Computed values

monoclinic MnK3O3 in #14, (10-1) facet by r2SCAN+U => surface energy γ 0.4 J/m2
calcium ferrite-type MgAl2O4 in Pnma by r2SCAN => particle elongation (Gibbs–Wulff construction) 1.07, equilibrium morphology flatness 1.32, relative area of the most exposed facet family in the Wulff construction 36 %, mean surface energy of the equilibrium morphology 1.54 J/m2, nanoparticle formation energy (size 5 nm) -3.075 eV/atom, Wulff shape sphericity Ψ 0.903 [experiment: MgAl2O4 (spinel, Fd-3m): mean surface energy = 1.8 J/m² (surface enthalpy, derived indirectly, oxide melt solution calorimetry)]